With PET-OMat-S (machine-learned potential), we obtain for RuRhCo2 in P3m1 (+1.5% biaxial strain in the (0001) plane, other dimensions held) a ΔE vs. the undeformed cell of 8.958 meV atom⁻¹ and a mean in-plane normal stress in the tension-positive convention of 7.325 GPa.

Calculations on SeSn3Te2 in C2/m, no. 12 (-0.8% uniaxial strain along [010]) with DFT-r2SCAN yield a cell length a of 7.668 Å, a lattice parameter b of 13.18 Å, a lattice parameter c of 7.671 Å, a mass density of 6.266 g/cm^3, a mean nearest-neighbour distance of 3.071 Å and a shortest Sn–neighbor distance in the first coordination shell of 3.031 Å.